Compound	Case	Theory	Result
gaseous NiBr2	name: nickel dibromide	ωB97X-D3(BJ)	centre-to-ligand Ni–Br distance 2.201 angstrom; Br–Ni–Br angle 180 degrees
gaseous NiBr	name: nickel monobromide	ωB97X-D3(BJ)	Ni-Br internuclear distance 2.214 angstrom